Simulation summary

Calculations on the conversion of adsorbed CH3CH(CH3)OH to adsorbed CH3CH(CH3)O plus adsorbed hydrogen on Ru(0001) covered beforehand by 1.3 hfac per nm² (1.59 nm² cell, hfac: hexafluoroacetylacetonate) with rev-vdW-DF2 (remark: this method missed its lab check on clean surfaces' barriers; the barrier may be too high, as the path starts above the reactants' lowest state; the clean surface's cell may differ in width) yield a ΔE_a,app (covered − clean), with gas-phase reference states of -0.14 eV.